formula, space group, system, functional, remark, result
In2BiSbS2, #8, -3% [010] uniaxial strain, vdW-DF3-opt1, -, cell volume per atom 28.6 Å^3/atom
yttrium cobalt platinum boride Y2CoPtB, #123, "(110) biaxial strain, ε = -1.5%", DFT-HSE06, -, lowest q = 0 optical phonon frequency ν_opt (minus sign if imaginary) -62.52 cm-1
CdGa4P4Se, #160, -, PET-OMAD-S (machine-learned potential), -, C44 33.17 GPa; Poisson's ratio νH in the Hill approximation 0.273; longitudinal sound velocity vl (polycrystalline) 5.181 km/s; polycrystalline shear wave velocity 2.897 km/s; elastic-constant Debye temperature TD 345.6 K
Ba2SrH3O3Br3, #146, -, DFT (LDA), -, cell volume per atom 19.3 Å^3/atom
YAgO2, P2/m, -, rMS-RPBEl, -, electron effective mass m* 0.39 mₑ
half-Heusler ScPtBi, -, -, DFT-PBEsol, without LO-TO splitting, top zone-centre optical mode 202 cm-1
titanium aluminum carbide Ti3AlC, #221, "(001)-plane biaxial strain: +2.4%, cell clamped out of plane", DFT-PBEsol, -, lowest q = 0 optical phonon frequency ν_opt (minus sign if imaginary) 210.7 cm-1
Ni2GeO6, C2/m, -, r2SCAN+rVV10, -, average bond length from Ni to its 6 closest atoms 1.863 Å